| Compound | Case | Theory | Remark | Result |
|---|---|---|---|---|
| monoclinic-phase HfO2(010) capacitor with W(110) electrodes and 5.6 excess O atoms per nm² | W atom (bonded to 2 O at 2.04 to 2.21 Å, 1 N at 2.14 Å and 6 W at 2.69 to 3.25 Å; bonded to the added N; in the electrode's outer plane) at N on O's site (1.7 Å into the monoclinic HfO2(010) from the electrode's outer plane) in a stack | LAK ΔSCF on r²SCAN geometries | atoms' shifts narrowly missed their lab check; one small model of the interface | XPS binding energy of W 4f7/2 with respect to the Fermi level, calibrated to a single experimental line 31.77 eV; W 4f XPS chemical shift from the mean line of the electrode interior in the defect-free stack 0.61 eV |
| clean W(110) | surface W atom (bonded to H and 10 W; level with the adsorbate-free surface's top heavy atom; one of 2 alike) beside the adsorbed product of the step EtSH → SEt* + H* (EtSH dissociates at a bond to H), adsorbed at an areal density of 0.88/nm² | RPBE ΔSCF on r²SCAN+rVV10 geometries | its lab check passed, but had no case like this; the product may have lower forms | Fermi-referenced W 4f7/2 XPS binding energy calibrated to a single measured peak 31.19 eV; EB(W 4f7/2) − EB(substrate W 4f7/2) -0.20 eV |
| orthorhombic Hf0.5Zr0.5O2 sandwiched between W(001) electrodes with 6.0 additional O atoms/nm² | W atom (bonded to 1 H at 2.02 Å, 1 O at 2.05 Å and 8 W at 2.62 to 3.43 Å; bonded to the added H; in the electrode's outer plane that the polarization points towards) at H on O's site (1.1 Å outside the electrode's outer plane that the polarization points towards) in a stack | r²SCAN ΔSCF | atoms' shifts narrowly missed their lab check; one small model of the interface; the stack has a lower, rebuilt form; includes a wider rearrangement of the stack | XPS binding energy of W 4f7/2 with respect to the Fermi level, calibrated to a single experimental line 31.17 eV; W 4f XPS chemical shift from the mean line of the electrode interior in the defect-free stack 0.18 eV |
| amorphous SiO2 between W(110) electrodes with 1.8 more O per nm² | W atom (bonded to 2 O at 2.04 to 2.25 Å and 7 W at 2.60 to 3.19 Å; in the electrode's outer plane) in a stack | PBEsol ΔSCF on r²SCAN geometries | atoms' shifts narrowly missed their lab check; one small model of the interface; the stack has a lower, rebuilt form | XPS binding energy of W 4f7/2 with respect to the Fermi level, calibrated to a single experimental line 31.22 eV; EB(W 4f) − mean EB(W 4f, electrode interior) 0.06 eV; W 4f core-level shift in the initial-state approximation, referenced to the mean line inside the electrode 0.23 eV; W 4f BE shift due to final-state effects, relative to the mean BE inside the electrode -0.17 eV |
| hydroxylated α-Al2O3(0001) surface with 15.3 bridging OH groups per nm² | W atom (in F5W; bonded to 5 F, and to O of the surface) of the adsorbed product of the step O-H* + WF6 → O-WF5* + HF, adsorbed at an areal density of 0.73/nm² | PBEsol ΔSCF on r²SCAN+rVV10 geometries | its lab check passed, but had no case like this; its calibration, in a metal, may not carry over; the product may have lower forms; less sure, as electrons probably drifted into a level that the hole pulls down; functionals disagree widely; less sure for a transition metal in a compound | binding energy Eb of the tungsten 4f7/2 level with respect to the vacuum level of the surface without adsorbates (calibrated to one measured line) 40.60 eV |
| bare RuAl(110) | W atom (in C4O4W; bonded to 4 C, and to 2 Ru and Al of the surface) of reacted W(CO)6 (split into C4O4W (on Al and Ru) and 2 × CO (on Ru)), coverage 1.00 per nm² | RPBE ΔSCF on r²SCAN+rVV10 geometries | its lab check passed, but had no case like this; its calibration, in a metal, may not carry over; other products may be lower; less sure for a transition metal in a compound | Fermi-referenced W 4f7/2 XPS binding energy calibrated to a single measured peak 30.89 eV |
| (0001)-oriented β-Si3N4 with surface concentrations of 6.0 × 10¹⁴ NH2/cm² and 6.0 × 10¹⁴ NH/cm² | W atom (in C6O6W; bonded to 6 C) of reacted W(CO)6 (turned into C6H2NO6W (with NH2 from the slab, on Si)), adsorbed at an areal density of 0.67/nm² | PBEsol ΔSCF on r²SCAN+rVV10 geometries | its lab check passed, but had no case like this; its calibration, in a metal, may not carry over; other products may be lower; less sure for a transition metal in a compound | binding energy Eb of the tungsten 4f7/2 level with respect to the vacuum level of the surface without adsorbates (calibrated to one measured line) 35.32 eV |
| clean Ru(0001) | W atom (bonded to 5 Cl, and to 3 Ru of the surface) of intact adsorbed WCl5, adsorbed at an areal density of 0.99/nm² | PBEsol ΔSCF on r²SCAN+rVV10 geometries | its lab check passed, but had no case like this; its calibration, in a metal, may not carry over; at best metastable, as a reacted form is lower; about the mean of a spin-split line; less sure for a transition metal in a compound | Fermi-referenced W 4f7/2 XPS binding energy calibrated to a single measured peak 32.00 eV |
| clean Ir(111) | W atom (in Cl3OW; bonded to O and 3 Cl, and to 2 Ir of the surface) of reacted WOCl4 (split into Cl3OW (on Ir) and Cl (on Ir)), adsorbed at an areal density of 0.98/nm² | PBEsol ΔSCF on r²SCAN+rVV10 geometries | its lab check passed, but had no case like this; its calibration, in a metal, may not carry over; other products may be lower; less sure for a transition metal in a compound | Fermi-referenced W 4f7/2 XPS binding energy calibrated to a single measured peak 32.84 eV |
| amorphous SiO2 with 4.1 OH per nm² | W atom (in F4W; bonded to 4 F, and to 2 O of the surface) of the adsorbed product of the step O-H* + O-WF5* → (O)2WF4* + HF (earlier: WF6 binds at O-H and loses F as HF), coverage 0.69 per nm² | HSE06 ΔSCF on r²SCAN+rVV10 geometries | its lab check passed, but had no case like this; one small patch, and a learned potential made the glass; the surface is metastable, as it has a lower form; its calibration, in a metal, may not carry over; the product may have lower forms; less sure, as electrons probably drifted into a level that the hole pulls down; functionals disagree widely; less sure for a transition metal in a compound | binding energy Eb of the tungsten 4f7/2 level with respect to the vacuum level of the surface without adsorbates (calibrated to one measured line) 44.41 eV |